First-principles data

[rev-vdW-DF2] Re3S5Se (space group P3m1) (remark: doubtful: it relaxed to a cell whose proportions differ from the given one's by over 8%): atomic volume = 18 Å^3/atom